First-principles data

PBE0-D3(BJ)//ωB97X-D3(BJ) run on the gas-phase ion-pair formation e⁻ + HCO → CO⁺ + H⁻ + e⁻ (remark: not checked against measurements) finished: thermochemical threshold energy at 0 K = 14.26 eV